{"compound": "vacancy on the Si site near the interface of the ZrO₂/SiO₂ layers on Si(001)", "system": "1.7 Å into the Si from interface 1, the upper (001) face of Si against SiO2, at a site bonded to 4 Si", "method": "TASK", "remark": "one site in one model; a nearby site is lower; a lower state of another sort isn't counted; includes a wider rearrangement of the stack; not converged with the cell's size; the same calculation in HSE06 missed its lab check", "effective correlation energy U (negative for negative-U behavior), charge state -1 [eV]": 0.63}
{"compound": "reaction Ni(tmeda)Cl2* → Ni(tmeda)Cl* + Cl* on Ni/Si-terminated NiSi(111) precovered with 5.2 CH3 per nm²", "system": "1.54 nm² cell, tmeda: tetramethylethylenediamine", "method": "r2SCAN+rVV10//rev-vdW-DF2", "remark": "the same calculation in rev-vdW-DF2 missed its lab check on clean surfaces' barriers; DFT didn't follow the whole path; may be bound too weakly, as this method favours another spin; it binds differently on the clean surface", "ΔEa,app (covered − clean), with gas-phase reference states [eV]": 2.65}